Simulation summary

Q: What does DFT-PBEsol give for Cr7Ge [Pm-3, no. 200] (+2% biaxial strain in the (111) plane, other dimensions held)?
A: The D(E) averaged from about 0.2 eV below to about 0.2 eV above E_F is 0.957 states/eV per atom, the strain energy is 15.70 meV per atom and the average in-plane stress (tensile positive) is 10.49 GPa.

Task: estimate the DFT-r2SCAN result for SrZrSb [I4/mmm] (+3.6% biaxial strain in the (001) plane, other dimensions held).
Answer: D(E) averaged from about 0.2 eV below to about 0.2 eV above E_F 0.929 states/eV per atom, strain energy 26.50 meV per atom and average in-plane stress (tensile positive) 3.774 GPa